- [In(NH3)3(OH)(H2O)2]2+ (solvent: water), octahedral, S = 0: ωB97M-V/SMD//B3LYP-D4 with no outer waters lowest Wiberg bond order from In to ammonia 0.36, highest Wiberg bond order from In to ammonia 0.37, Wiberg index W_In–OH 0.57, WBI for the In–O_water bond 0.24